Calculated properties

We ran HSE06 on interstitial O near the interface of amorphous Al2O3 on amorphous InGaZnO4 (6.0 Å into the amorphous InGaZnO4 from interface 2, bonded to 2 O at charge +2, bonded to 1 Ga + 3 In + 1 Zn at charge -2) (remark: one site in one model; a metastable level; includes a wider rearrangement of the stack; not converged with the cell's size; this method missed its lab check; includes rebonding) and found that its total mass-weighted displacement, +2/+1 is 17.4 amu^½ Å.

We ran DLPNO-CCSD(T)/CBS//B3LYP-D4 plus ωB97M-V/SMD solvation on H3PO4 + Ge(OH)(SiH3)3 → H2O + P(O)(OH)2(OGe(SiH3)3) in aqueous solution (1 M undissociated species in pure water, implicit solvent only) (remark: checked against only a few measurements) and found that its free-energy change ΔG from reactants to products at 25 °C is -17.7 kJ mol⁻¹.